Simulation summary

crystal, symmetry, functional, result
tetragonal silver thiogallate, -, r2SCAN, electron density of states mass 0.18 m_e; effective density of conduction states at 300 K 2e+18 per cm³; distance to the next conduction band 1.50 eV; hole mass 1.0 m_e; hole density of states mass 1.2 m_e; effective density of valence states at 300 K 3.3e+19 per cm³
Ce3UN6, R-3, r2SCAN, electron density of states mass 25 m_e; effective density of conduction states at 300 K 3.1e+21 per cm³; distance to the next conduction band 0.00 eV; hole mass 6.1 m_e; hole density of states mass 16 m_e; effective density of valence states at 300 K 1.6e+21 per cm³
Na2CuAuF8, P-1, r2SCAN, electron density of states mass 14 m_e; effective density of conduction states at 300 K 1.4e+21 per cm³; distance to the next conduction band 1.38 eV; hole mass 3.4 m_e; hole density of states mass 12 m_e; effective density of valence states at 300 K 9.9e+20 per cm³
TmMo2SbO9, C2/c, r2SCAN, electron density of states mass 3.4 m_e; effective density of conduction states at 300 K 1.6e+20 per cm³; distance to the next conduction band 0.04 eV; hole mass 14 m_e; hole density of states mass 9.4 m_e; effective density of valence states at 300 K 7.2e+20 per cm³
Li2Fe3SnO8, Cc, r2SCAN+U, electron density of states mass 4.0 m_e; effective density of conduction states at 300 K 2e+20 per cm³; distance to the next conduction band of its spin 0.00 eV; distance to the conduction bottom of the other spin 1.47 eV; hole mass 2.6 m_e; hole density of states mass 3.6 m_e
Li3US4, P2/c, r2SCAN, electron density of states mass 15 m_e; effective density of conduction states at 300 K 1.5e+21 per cm³; distance to the next conduction band of its spin 0.00 eV; hole density of states mass 26 m_e; effective density of valence states at 300 K 3.4e+21 per cm³; distance to the next valence band of its spin 0.00 eV
CsAuThSe3, Cmcm, r2SCAN+rVV10, electron density of states mass 1.4 m_e; effective density of conduction states at 300 K 4.1e+19 per cm³; distance to the next conduction band 0.00 eV; hole mass 0.87 m_e; hole density of states mass 1.8 m_e; effective density of valence states at 300 K 5.9e+19 per cm³
Tl3Pr2AcS6, C2/m, r2SCAN+rVV10, electron density of states mass 2.4 m_e; effective density of conduction states at 300 K 9.1e+19 per cm³; distance to the next conduction band 0.12 eV; hole mass 0.39 m_e; hole density of states mass 0.39 m_e; effective density of valence states at 300 K 6.1e+18 per cm³
CsLi2Sb, Pmmn, r2SCAN+rVV10, electron density of states mass 0.30 m_e; effective density of conduction states at 300 K 4.2e+18 per cm³; distance to the next conduction band 0.36 eV; hole mass 0.48 m_e; hole density of states mass 1.2 m_e; effective density of valence states at 300 K 3.2e+19 per cm³
C7H9BrCuN, C2/c, r2SCAN+rVV10, electron density of states mass 1.8 m_e; effective density of conduction states at 300 K 6e+19 per cm³; distance to the next conduction band 0.25 eV; hole mass 8.1 m_e; hole density of states mass 10 m_e; effective density of valence states at 300 K 8.3e+20 per cm³
CaSbF5, C2/c, r2SCAN, electron density of states mass 5.3 m_e; effective density of conduction states at 300 K 3e+20 per cm³; distance to the next conduction band 1.15 eV; hole mass 1.2 m_e; hole density of states mass 1.9 m_e; effective density of valence states at 300 K 6.7e+19 per cm³
Rb2UBr5F, Cm, r2SCAN+U, electron density of states mass 8.2 m_e; effective density of conduction states at 300 K 5.8e+20 per cm³; distance to the next conduction band of its spin 0.01 eV; distance to the conduction bottom of the other spin 0.86 eV; hole mass 10 m_e; hole density of states mass 4.6 m_e
alpha-calcium chromite, -, r2SCAN+U, electron density of states mass 7.9 m_e; effective density of conduction states at 300 K 5.6e+20 per cm³; distance to the next conduction band of its spin 0.00 eV; hole mass 11 m_e; hole density of states mass 12 m_e; effective density of valence states at 300 K 1.1e+21 per cm³
HoAlF6, Fm-3m, r2SCAN, electron density of states mass 0.61 m_e; effective density of conduction states at 300 K 1.2e+19 per cm³; distance to the next conduction band 1.29 eV; hole mass 4.4 m_e; hole density of states mass 19 m_e; effective density of valence states at 300 K 2.1e+21 per cm³
Pb2Ti4O9F2, C2/m, r2SCAN, electron density of states mass 4.4 m_e; effective density of conduction states at 300 K 2.3e+20 per cm³; distance to the next conduction band 0.15 eV; hole mass 2.5 m_e; hole density of states mass 5.3 m_e; effective density of valence states at 300 K 3e+20 per cm³
Ag2CoAlF7, P-1, r2SCAN+U, electron density of states mass 0.55 m_e; effective density of conduction states at 300 K 1e+19 per cm³; distance to the next conduction band of its spin 1.57 eV; distance to the conduction bottom of the other spin 0.00 eV; hole mass 9.9 m_e; hole density of states mass 7.8 m_e
MgFeAlO4, P4122, r2SCAN+U, electron density of states mass 8.6 m_e; effective density of conduction states at 300 K 6.3e+20 per cm³; distance to the next conduction band of its spin 0.07 eV; hole mass 5.7 m_e; hole density of states mass 11 m_e; effective density of valence states at 300 K 8.8e+20 per cm³
LuP3O9 (lutetium metaphosphate), Cc, r2SCAN, electron density of states mass 0.54 m_e; effective density of conduction states at 300 K 9.9e+18 per cm³; distance to the next conduction band 1.20 eV; hole mass 6.4 m_e; hole density of states mass 11 m_e; effective density of valence states at 300 K 8.9e+20 per cm³
C3H2KN5O5, P2_1/c, r2SCAN+rVV10, electron density of states mass 17 m_e; effective density of conduction states at 300 K 1.8e+21 per cm³; distance to the next conduction band 0.00 eV; hole mass 18 m_e; hole mass within layers 20 m_e; hole density of states mass 13 m_e
Ga2Te5 (digallium pentatelluride), I4/m, r2SCAN+rVV10, electron density of states mass 0.56 m_e; effective density of conduction states at 300 K 1.1e+19 per cm³; distance to the next conduction band 0.58 eV; hole mass 0.49 m_e; hole density of states mass 2.5 m_e; effective density of valence states at 300 K 1e+20 per cm³
C15H14Br2N2O3, P-1, r2SCAN+rVV10, electron density of states mass 7.3 m_e; effective density of conduction states at 300 K 4.9e+20 per cm³; distance to the next conduction band 0.04 eV; hole mass 5.5 m_e; hole density of states mass 5.3 m_e; effective density of valence states at 300 K 3e+20 per cm³
Zr2TiNi4Sb4, I-42m, r2SCAN, electron density of states mass 2.2 m_e; effective density of conduction states at 300 K 8.3e+19 per cm³; distance to the next conduction band 0.00 eV; hole mass 0.71 m_e; hole density of states mass 2.1 m_e; effective density of valence states at 300 K 7.7e+19 per cm³
Na3BP2, P21/c, r2SCAN, electron density of states mass 2.1 m_e; effective density of conduction states at 300 K 7.4e+19 per cm³; distance to the next conduction band 0.06 eV; hole mass 1.4 m_e; hole density of states mass 1.6 m_e; effective density of valence states at 300 K 5e+19 per cm³
Cs2PbZnCl6, Fm-3m, r2SCAN+rVV10, electron density of states mass 0.89 m_e; effective density of conduction states at 300 K 2.1e+19 per cm³; distance to the next conduction band 2.13 eV; hole mass 0.69 m_e; hole density of states mass 2.0 m_e; effective density of valence states at 300 K 7.3e+19 per cm³